PBEsol gives the band of the Si-O stretch of O bonded to Hf and Si (mixed with the Hf-O stretch of O bonded to Hf and Si; one mode per cell) at the reacting site before the step O-HfCl3* + glycol → O-HfCl2(OCH2CH2OH)* + HCl (earlier: HfCl4 binds at O-H and loses Cl as HCl) on Q³ α-cristobalite SiO2(101) surface (4.9 SiOH nm⁻²) (cell area 1.6 nm²) (remark: not checked against measurements; rough, from few k-points) an IR band intensity per simulation cell (sum over both field directions parallel to the surface) of 230 km/mol.